According to SevenNet-l3i5+D3(BJ) (machine-learned potential), CdCs2S2O6 (R-3m, no. 166) has a Hill-averaged shear modulus GH of 16.28 GPa, an isotropic Young's modulus in the Voigt–Reuss–Hill (VRH) scheme of 41.80 GPa, a C11 of 78.09 GPa, a C12 of 39.07 GPa, a C13 of 17.89 GPa and a C33 of 29.96 GPa.